First-principles data

substitutional Si on an Hf site near the amorphous HfO2/amorphous In3GaZn2O8 interface, 6-coordinated site (all O) in amorphous In3GaZn2O8, 0.2 Å away from interface 1 by HISS (remark: one site in one model; shallow levels aren't counted; includes a wider rearrangement of the stack) -> most stable defect charge state with the Fermi energy at the amorphous In3GaZn2O8 valence-band edge 2 e, stable defect charge for the Fermi level at the bottom of the conduction band of amorphous In3GaZn2O8 0.00 e
substitutional Zn on an Al site near the amorphous Al2O3/amorphous In3GaZn2O8 interface, 4-coordinated site (all O) in amorphous Al2O3, 2.3 Å away from interface 2 by HISS (remark: one site in one model; shallow levels aren't counted) -> most stable defect charge state with the Fermi energy at the amorphous In3GaZn2O8 valence-band edge 0.00 e, stable defect charge for the Fermi level at the bottom of the conduction band of amorphous In3GaZn2O8 -1 e